Q: What does r²SCAN+rVV10 give for O3-NaTiO2?
A: The calculated density is 4.06 g/cm3, the E_hull (compound itself excluded from the hull) is -4 meV atom⁻¹, the E_coh per atom is 5.69 eV/atom and the Fermi-level density of states is 0.28 per eV per atom.

Task: estimate the r²SCAN+rVV10 result for K5AgBi2 in R-3m.
Answer: net magnetization 0.00 μB per atom